Calculated properties

rhombohedral In4Se8Sn (space group R3m), +3% strain applied along the [1-100] axis; r2SCAN; energy relative to the unstrained structure: 2.478 meV atom⁻¹; uniaxial stress σ (positive in tension): 0.950 GPa
rhombohedral AsNaO6Sc2 (space group R3); r2SCAN; mean atomic volume: 11.3 Å³/atom
hexagonal Br3CrH4N (space group P63); PET-OMat-S (machine-learned potential); mean atomic volume: 18.2 Å³/atom
rhombohedral Mo3Ru2 (space group R-3m); r2SCAN; lattice parameter a: 2.745 Å; unit-cell edge length c: 34.46 Å; density ρ: 10.85 g/cm³; average nearest-neighbor distance: 2.664 Å
orthorhombic Cu2Lu2PbSrTe6 (space group Amm2); HISS; calculated band gap Eg: 1.57 eV
Al3B4P5As2 (space group Imm2); PBEsol; E_form: -0.21 eV/atom
H-phase AlCTi2, (10-10)-plane biaxial strain: +3%; HSE03; average DOS within approximately ±0.2 eV of the Fermi level: 0.266 states/eV per atom; energy relative to the unstrained structure: 25.86 meV atom⁻¹; mean in-plane normal stress in the tension-positive convention: 9.361 GPa
cubic xenon (space group Fm-3m); PET-OMAD-S+D3(BJ) (machine-learned potential); mean atomic volume: 55.1 Å³/atom